{"compound": "rhombohedral Ta3W2", "space_group": "R-3m, no. 166", "method": "PBEsol", "lowest optical phonon at the zone centre (negative if imaginary) [cm⁻¹]": 145.7}